Simulation summary

1. Co1 S5 Y7 [Cmcm]: DFT-HSE06 calculated band gap 0.00 eV
2. C<sub>35</sub>H<sub>38</sub>O<sub>5</sub> [P1]: r²SCAN + spin-orbit coupling r2SCAN gap with the coupling 4.07 eV
3. Ti2CuAu [P4/mmm]: DFT-r2SCAN mean spins with what they induce (Ti) 0.95 μB
4. Cu1 Pd6 Zn2 [Fmmm]: DFT-r2SCAN mean interband ε2 from 800 to 2500 nm 25